First-principles data

[DFT-PBEsol] Heusler MnNi2Ge: N(E) within ~0.2 eV of EF = 0.660 states/eV per atom, Fermi velocity averaged over the Fermi surface = 4.048 10⁵ m/s, near-EF spin polarization = -25.38 %, largest local spin magnetic moment μ_spin = 3.247 μB
[DFT-PBEsol] Hf4TiN5 in I4/mmm, (110) surface, 4.5 Å film: N(E) within ~0.2 eV of EF = 0.477 states/eV per atom
[DFT (LDA)] FeB-type hafnium monosilicide(001), 7.8 Å thin film: N(E) within ~0.2 eV of EF = 0.789 states/eV per atom
[DFT (LDA)] TaNiAl2(100) in No. 119, 7.5 Å thin film: N(E) within ~0.2 eV of EF = 0.772 states/eV per atom
[rev-vdW-DF2] PtNi2Al3 in Cmmm, (100) surface, 6.2 Å film: N(E) within ~0.2 eV of EF = 0.463 states/eV per atom
[DFT-PBEsol] RuIr(11-20) in No. 187, 8.2 Å thin film: N(E) within ~0.2 eV of EF = 1.563 states/eV per atom
[DFT-r2SCAN] dhcp cobalt metal(0001) in No. 194, 13.9 Å thin film: N(E) within ~0.2 eV of EF = 0.640 states/eV per atom, near-EF spin polarization = -60.10 %, largest local spin magnetic moment μ_spin = 1.888 μB
[rSCAN] marcasite iron ditelluride(010), 15.4 Å thin film (remark: doubtful): N(E) within ~0.2 eV of EF = 0.365 states/eV per atom
[DFT-PBE] Ge2Sn(10-11) in No. 164, H-passivated thin film, t = 7.0 Å: N(E) within ~0.2 eV of EF = 0.041 states/eV per atom
[revPBE] Mg3Cd, (111)-oriented film, thickness ≈ 8 Å, Bi substituted for the outermost Cd (remark: doubtful): N(E) within ~0.2 eV of EF = 0.355 states/eV per atom
[DFT (LDA)] AuGe2 in Fm-3m, (311) surface, 5.6 Å film: N(E) within ~0.2 eV of EF = 0.413 states/eV per atom
[DFT-r2SCAN] PtPd2Ni3Si3(010) in No. 38, 15.9 Å thin film: N(E) within ~0.2 eV of EF = 0.283 states/eV per atom
[DFT-PBE] BeFeCoSi in No. 216: N(E) within ~0.2 eV of EF = 0.522 states/eV per atom, Fermi velocity averaged over the Fermi surface = 3.974 10⁵ m/s
[DFT-PBE] LaAu(010) in No. 63, 22.7 Å thin film: N(E) within ~0.2 eV of EF = 0.868 states/eV per atom
[DFT-PBE] Rh3Si2 in P-3m1, (0001) surface, 15.1 Å film: N(E) within ~0.2 eV of EF = 0.450 states/eV per atom
[DFT (LDA)] VReSi4(100) in No. 12, 11.6 Å thin film: N(E) within ~0.2 eV of EF = 0.577 states/eV per atom
[DFT-PBEsol] WMo2(010) in No. 65, 19.8 Å thin film: N(E) within ~0.2 eV of EF = 0.640 states/eV per atom
[WC] CuAu-type NiPt(110), 7.6 Å thin film: N(E) within ~0.2 eV of EF = 1.607 states/eV per atom, near-EF spin polarization = -49.97 %, largest local spin magnetic moment μ_spin = 0.788 μB
[rSCAN] hcp copper: N(E) within ~0.2 eV of EF = 0.315 states/eV per atom, Fermi velocity averaged over the Fermi surface = 10.20 10⁵ m/s
[DFT (LDA)] TaWGe2Si2 in Amm2, (010) surface, 7.0 Å film: N(E) within ~0.2 eV of EF = 0.672 states/eV per atom
[DFT (LDA)] Mg3Lu, (111)-oriented film, thickness ≈ 10 Å, Y substituted for the outermost Lu: N(E) within ~0.2 eV of EF = 0.765 states/eV per atom
[DFT-r2SCAN] β-molybdenum diboride(11-20) in No. 166, 4.5 Å thin film: N(E) within ~0.2 eV of EF = 0.300 states/eV per atom
[DFT-PBE] Pd, (001) film, about 10 Å thick, with Pt for the outermost Pd: N(E) within ~0.2 eV of EF = 2.159 states/eV per atom
[DFT (LDA)] γ-nickel(001), 6.9 Å thin film: N(E) within ~0.2 eV of EF = 1.791 states/eV per atom, near-EF spin polarization = -83.12 %, largest local spin magnetic moment μ_spin = 0.719 μB
[rSCAN] strontium, (311)-oriented film, thickness ≈ 8 Å: N(E) within ~0.2 eV of EF = 1.496 states/eV per atom
[DFT-PBEsol] AlTaCSi in R3m: N(E) within ~0.2 eV of EF = 0.261 states/eV per atom, Fermi velocity averaged over the Fermi surface = 6.434 10⁵ m/s
[DFT (LDA)] iron monoselenide in No. 129, isolated sheet, layer number N = 1 (remark: doubtful): N(E) within ~0.2 eV of EF = 0.704 states/eV per atom
[DFT-PBE] B2 ruthenium monoaluminide(110) in No. 221, 8.4 Å thin film: N(E) within ~0.2 eV of EF = 0.860 states/eV per atom
[DFT (LDA)] hcp titanium(11-20), 4.3 Å thin film: N(E) within ~0.2 eV of EF = 1.909 states/eV per atom
[DFT-PBE] rutile-type ruthenia(001), 9.3 Å thin film: N(E) within ~0.2 eV of EF = 0.433 states/eV per atom
[optB88-vdW] Hf2Se3Te in No. 8, isolated sheet, 2 monolayers (remark: doubtful): N(E) within ~0.2 eV of EF = 0.101 states/eV per atom
[DFT-PBE] In in Im-3m, (001) surface, 9.5 Å film: N(E) within ~0.2 eV of EF = 0.459 states/eV per atom